DFT results

HSE predicts that LaYO2Te (space group #107) (-2.4% isotropic strain within the (001) plane) has an atomic volume of 20.0 Å³ per atom.
r²SCAN+SOC gives PtCu15 (space group #187) an atomic volume of 11.8 Å³ per atom.
r²SCAN gives CdIn4P4S (space group #160) (+1% isotropic strain within the (0001) plane) an average electron effective mass of 0.08 m0.
GGA-PBEsol gives NiIn2AlO6 (space group #146) a formation energy from the elements of -1.72 eV per atom.
HSE gives MnPt3O6 (space group #65) (remark: not the ground state) a net magnetic moment μ of 0.50 μB/atom.
HSE gives AuGa (space group P21/m) a formation energy from the elements of -0.20 eV per atom.
r²SCAN+rVV10 predicts that V2MoSe6 (space group #187) (ε_[11-20] = +2%, uniaxial) has a highest spin moment of any atom of 1.138 Bohr magnetons, a strain energy per atom of 3.408 meV/atom and a uniaxial stress (tension positive) of 2.561 GPa.
GGA-PBEsol gives Pb2ZnSnTe4 (space group #10) a formation energy from the elements of -0.26 eV per atom.